Calculated properties

ScRhCu2 in F-43m; DFT (r2SCAN); cell volume per atom: 14.3 Å³/atom